DFT results

Ca2Rh3Ir2B4 (Fmmm, orthorhombic) | DFT (r2SCAN) | dNN(Ir–B) 2.10 Å | dNN(Rh–B) 2.15 Å | dNN(Ca–B) 2.98 Å
TlAsF4 (C2, monoclinic) | hybrid DFT (HSE06) | calculated minimum vertical gap between the valence and conduction bands 5.78 eV | calculated band gap with SOC 5.51 eV | calculated minimum vertical band gap in the presence of SOC 5.60 eV
Sm2Mn3Cu9P7 (P-6, hexagonal) | DFT (r2SCAN) | interband ε2 at 3 eV 15 | interband ε2 at 5 eV 8.4
Sr8AsP3I4 (R-3m, rhombohedral) | r2SCAN+rVV10 | mean atoms-in-molecules (AIM) charge on Sr 1.45 e | mean atoms-in-molecules (AIM) charge on As -2.02 e | mean atoms-in-molecules (AIM) charge on P -2.05 e | mean atoms-in-molecules (AIM) charge on I -0.85 e
RaPb3Cl8 (Pm-3m, cubic) | r2SCAN shifted to the HSE06 gap+SOC | static refractive index n(0) 2.02 | optical dielectric constant 4.06 | refractive index n (λ = 589 nm) 2.09 | Abbe coefficient 20 | photon energy at which the direct absorption coefficient reaches 1 μm⁻¹ 4.24 eV | calculated excess of the optical onset over the energy gap 0.53 eV
Pd8InTe2 (C2/m, monoclinic) | DFT (r2SCAN) | dNN(Pd–Te) 2.61 Å | dNN(Pd–In) 2.76 Å
NaCo5S8 (C2/m, monoclinic) | DFT (r2SCAN) | electron effective mass mn* (density of states) 3.2 mₑ | electron effective density of states (Nc) at 300 K 1.4e+20 per cm³ | ΔE to next CB 0.07 eV | effective mass of a hole (m*h) 1.2 mₑ | mdh* 2.9 mₑ | Nv at 300 K 1.2e+20 per cm³
ZrRhAu2 (P4/nmm) | DFT (r2SCAN) | dNN(Zr–Rh) 2.73 Å | dNN(Rh–Au) 2.83 Å | shortest Au–Au distance 2.93 Å
Pt3B (Imm2, orthorhombic) | DFT (r2SCAN) | optical reflectivity R at 450 nm 50 % | optical reflectivity R at 550 nm 58 % | optical reflectivity R at 633 nm 63 % | optical reflectivity R at 650 nm 64 %
VI2·2H2O (P-1, triclinic) | r2SCAN+U+rVV10 | hole effective mass mh* at 5° to the [10−1] axis 3.2 mₑ | hole effective mass mh* at 22° to the [101] axis 5.9 mₑ
HfAu8 (I4/mmm, tetragonal) | DFT (r2SCAN) | interband ε2 at 3 eV 15 | interband ε2 at 5 eV 7.3
Mg3Rh3Ga2B (P-62m, hexagonal) | DFT (r2SCAN) | dNN(Rh–B) 2.27 Å | dNN(Mg–B) 2.53 Å | dNN(Rh–Ga) 2.64 Å
Mg4Ir2AlSi (P-6m2) | DFT (r2SCAN) | lightness in the CIE L*a*b* color space 74 | CIE a* 0.00 | CIELAB b* -5 | C* value in CIELAB color space 5
Nb6RuAl (Pm-3, cubic) | DFT (r2SCAN) | real part of the relative permittivity at 633 nm -14 | imaginary part of the dielectric function at 633 nm 34
Rb2CuSbCl6 (Fm-3m, cubic) | r2SCAN+SOC | valence-band spin splitting 0.00 meV | linear spin-splitting coefficient for holes 0.00 eV Å | conduction band spin-splitting energy 0.00 meV | k-linear conduction-band spin-splitting coefficient 0.00 eV Å
PtRu2O6 (P-3m1, trigonal) | DFT (r2SCAN) | Ru-site Vzz 15.3 ×10²¹ V/m² | EFG asymmetry (Ru) 0.38 | magnitude of CQ(Ru) 171 MHz | highest Ru NQR frequency 49.9 MHz